DFT results

Compound & Space group & Case & Functional & Result & experimental value \\
\hline
NaCaAs & Pnma & - & r2SCAN+rVV10 & theoretical band gap 1.8 eV & - \\
TlCrVO$_7$ & P1 & - & r2SCAN+U & net moment 0.0 μB/atom & - \\
Be2PoTe & I-42d & (110) surface & band alignment in G0W0 (on r2SCAN's bands) & ionisation energy by G0W0 6.03 eV; electron affinity by G0W0 at the most stable face 3.18 eV & - \\
EuAgBi & P6$_3$/mmc & - & r2SCAN+rVV10 & net moment 2.3 μB/atom & - \\
CsThAu4 & P6/mmm & - & r2SCAN+rVV10 & density 11.29 g/cm³; energy above competing phases 39 meV/atom; cohesive energy 4.25 eV/atom; states at Fermi level 0.57 per eV per atom & - \\
ZrGeTe & Cmcm & - & PBE & density 6.07 g/cm³; energy above competing phases 8 meV/atom; cohesive energy 4.90 eV/atom; states at Fermi level 0.25 per eV per atom & ZrGeTe (tetragonal, P4/nmm): density = 7.51 g/cm³ (directly measured, not X-ray) \\
Sc$_2$Hf & Cmcm & - & r2SCAN & volume 24 Å³/atom & - \\
marcasite-type ruthenium diantimonide & Pnnm & (010) facet & PBE & surface energy 1.1 J/m2 & - \\
C15 SrRh$_2$ & - & - & r2SCAN & volume 19 Å³/atom & - \\
SiC (polytype 4H, dopant Al, dopant concentration 10^20.7/cm³, growth temp. 2200 °C, anion share 0.8) & - & - & our DFT code (r2SCAN) & log10 of the holes per cm³ 20.70; acceptor level 0.160 eV; log10 of the solubility per cm³ 20.62; supersaturation 0.0782 eV & - \\
InGaS3 & Cc & interstitial H & r2SCAN, against HSE06's band edges & interstitial hydrogen's donor level below the conduction-band bottom 0.39 eV; defect's acceptor level, above the valence-band top 2.69 eV; defect's deepest level, from the nearer band edge 0.39 eV & - \\
Si(BO$_3$)Cl & Cc & (010) facet & DD-RSH-CAM, with the vacuum from r2SCAN+rVV10 & ionisation energy by DD-RSH-CAM 10.95 eV; electron affinity by DD-RSH-CAM 0.42 eV & - \\
scheelite-type barium molybdate(VI) & I4$_1$/a & - & r2SCAN & density 4.91 g/cm³; energy above competing phases -116 meV/atom; cohesive energy 5.93 eV/atom & density = 4.975 g/cm³ (scheelite) \\
AgAlO2 & Pna21 & - & r2SCAN+rVV10 & mean electron mass 0.39 m_e & - \\
HfO2: polar orthorhombic HfO2 with 1 La, 1 O and 1 Ta added, and 2 Hf removed, in charge state −2, structure d736ff & - & - & our DFT code (PBEsol) & energy from the start -0.08 eV & - \\
CN/Si$_1$Ge$_3$Si$_1$/F under 1% tensile strain at an electron concentration of 1.8×10¹³ cm⁻² & - & - & Quantum ESPRESSO (PBE, charged gate) & Stark shift of the gap -21 meV; gate voltage -1.69 V; capacitance-equivalent thickness 1.83 nm & - \\